Calculations on an O vacancy near the interface of amorphous SiO2 on amorphous InGaZnO4 (4.3 Å into the amorphous SiO2 from interface 2, at a site bonded to 2 Si) with TASK (remark: one site in one model; one charge is only metastable; includes a wider rearrangement of the stack; not converged with the cell's size; the same calculation in HSE06 missed its lab check) yield an E_t − E_v (+2/+1), a-InGaZnO4 of 3.93 eV.